First-principles data

## Al5As2PSb2 (space group C2)
MACE-MPA-0 (machine-learned potential) results
B_0: 69 GPa

## Al5As6Ga2P (space group Cm)
GFN1-xTB (tight binding) results
B_0: 64 GPa

## B2CoNi (space group Amm2)
DFT (PBEsol) results
B_0: 305 GPa

## ZrSiN2F2 (space group Fdd2)
DFT (PBEsol) results
B_0: 144 GPa

## SnSiO4 (space group I41md)
DFT (PBEsol) results
B_0: 216 GPa

## Ag3Au2Pt (space group C2)
PET-OMat-S (machine-learned potential) results
B_0: 126 GPa

## CuInSSe (space group R3m)
PET-MAD-S 1.6 (machine-learned potential) results
B_0: 56 GPa

## Cd2HgS4Zn (space group P3m1)
DFT (PBEsol) results
B_0: 63 GPa